Calculated properties

Formula, Case, Method, Remark, a lattice parameter [Å], Unit-cell dimension along the c axis [Å]
La-doped wurtzite GaN with La on 16.7% of cation sites, "(0001) film, equibiaxial strain -1%, one SQS realization, cell contents Ga40La8N48", LDA, not checked against measurements, 3.252, 5.322